compound	space group	method	remark	result
Sr4CuRu3O12	Im-3m	r²SCAN	-	calculated density 6.21 g/cm³
La2Ni4RhSb3	P-4m2	r²SCAN	-	calculated density 8.47 g/cm³
Ca4Ti3O10	I4/mmm	r²SCAN	-	calculated density 3.83 g/cm³
BaRuSi	Cmcm	r2SCAN+rVV10	elastically unstable	calculated density 5.09 g/cm³
Ti2O2(PO4)	C2/m	r2SCAN+U	-	calculated density 2.14 g/cm³
C13H9MnNO5	Imma	r2SCAN+rVV10	-	calculated density 1.61 g/cm³
Ca2MgPd3As4	P-4m2	r²SCAN	-	calculated density 6.13 g/cm³
La2FePd3As4	P-4m2	r²SCAN	-	calculated density 8.13 g/cm³
Pr2Co7B3	P6/mmm	r²SCAN	-	calculated density 8.32 g/cm³
Rh2CuSb	Fm-3m	r²SCAN	elastically unstable	calculated density 11.1 g/cm³
CeOAt	P4/nmm	r2SCAN+rVV10	-	calculated density 7.50 g/cm³; energy of formation including the spin-orbit interaction -2.788 eV atom⁻¹
Ba2Pt4InBi3	P-4m2	r2SCAN+rVV10	-	calculated density 11.7 g/cm³
BaAg3Sn	I4mm	r²SCAN	-	calculated density 7.36 g/cm³
Fe3Al2	Fdd2	r²SCAN	-	calculated density 5.81 g/cm³
BaPdO2	Cmcm	r²SCAN	elastically unstable	calculated density 6.49 g/cm³
LaNiPtSn2	P21/m	r²SCAN	-	calculated density 9.70 g/cm³
CaCoF4	I4/mcm	r2SCAN+U	elastically unstable	calculated density 3.92 g/cm³
CoIrZn6	Pmm2	r²SCAN	elastically unstable	calculated density 10.1 g/cm³
SrSeS2	C2/c	r2SCAN+rVV10	elastically unstable	calculated density 3.49 g/cm³
NaTb(SO4)2·H2O	P3121	r²SCAN	-	calculated density 3.79 g/cm³
Sm3CoAlS7	P63	r²SCAN	-	calculated density 4.96 g/cm³
B2 TiIr	-	r²SCAN	-	calculated density 13.3 g/cm³
CaN2F2	C2/m	r2SCAN+rVV10	elastically unstable	calculated density 2.12 g/cm³
ZnGa3Al2	P-1	r²SCAN	-	calculated density 5.41 g/cm³
Cd(BH4)2	P42nm	r²SCAN	-	calculated density 2.26 g/cm³
GaCrF5	Immm	r2SCAN+U	-	calculated density 4.00 g/cm³
Fe3CrV2(PO4)6	P1	r2SCAN+U	-	calculated density 3.48 g/cm³
YCoRh	Imma	r²SCAN	-	calculated density 8.26 g/cm³
Y2SnF8	C2/m	r²SCAN	elastically unstable	calculated density 5.10 g/cm³
Sr2Pt4AuAs3	P-4m2	r²SCAN	-	calculated density 11.2 g/cm³
TiRhPdGa	F-43m	r²SCAN	elastically unstable	calculated density 9.35 g/cm³
CaMg4In2	P42/mnm	r²SCAN	elastically unstable	calculated density 3.46 g/cm³